{"compound": "Cu at the bcc W Σ9 (114)[1-10] symmetric tilt GB", "system": "most stable interstitial site, solute coverage of 1 atom per 0.85 nm²", "method": "r2SCAN", "remark": "this method missed its lab check", "E_seg relative to a substitutional site in bulk W (negative if bound) [eV]": -0.96}